{"compound": "Ge3 P4", "space_group": "#215", "method": "DFT-r2SCAN", "bulk modulus [GPa]": 64}
{"compound": "BaCeAsP", "space_group": "F-43m", "method": "r²SCAN+rVV10", "shear modulus [GPa]": 34, "Young's modulus [GPa]": 86}
{"compound": "Ac2 S3", "space_group": "#167", "method": "DFT-r2SCAN", "net moment [μB/atom]": 0.00}
{"compound": "(010) Mn1 O4 Ti1 surface", "space_group": "#65", "method": "r²SCAN+U", "surface energy [J/m2]": 0.99}
{"compound": "Sn2Sb2Se5", "space_group": "P-3m1", "method": "HSE06+D3", "net moment [μB/atom]": 0.00}
{"compound": "Ga1 La1 O6 Sn1 Sr1", "space_group": "#7", "method": "DFT-r2SCAN", "energy of formation [eV/atom]": -2.70}
{"compound": "Be1 Cu2 Sn1 Te4", "space_group": "#82", "method": "r²SCAN+rVV10", "shear modulus [GPa]": 28, "Young's modulus [GPa]": 71}
{"compound": "Ag1 Bi1 P2 Se6", "space_group": "#146", "method": "DFT-r2SCAN", "density [g/cm³]": 5.21, "energy above competing phases [meV/atom]": -20, "cohesive energy [eV/atom]": 2.96}